Formula & Space group & Case & Theory & Remark & Result \\
\hline
Ga$_3$AlP$_2$As$_2$ & Cm & (010) facet, film thickness 3.9 Å & revPBE & doubtful: it includes the strain energy of another functional's geometry & surface energy per unit area 0.4 J m-2 \\
Pt3ZnO6 & Cmmm & neutral Pt vacancy (4-fold site), 30-atom cell & DFT (PBEsol) & doubtful & total spin moment m$_s$ of the cell 0.150 μB; largest single-site spin moment (m$_{max}$) 0.018 μB \\